Computed values

## diamond cubic Si (No. 227), defect pair of Ni at an interstitial site and Ga at a substitutional site (Ni_i–Ga_Si), charge 0, spin 1/2, about Cs symmetry, nucleus: Ni with 5 Si at 2.31 to 2.36 Å and 1 Ga at 2.37 Å, part of the defect and with the most spin
DD-PBE0 on HSE06 geometries results
remark: not checked against measurements
quadrupole coupling eQVzz/h of ⁶¹Ni: -7.08 MHz